Simulation summary

GGA-PBE run on SnTl₄Se₃ (I4/mcm) finished: net magnetic moment μ = 0.00 μ_B/atom
r2SCAN+rVV10 run on PtSrAs (P6₃/mmc) finished: mean atomic volume = 23.3 Å^3/atom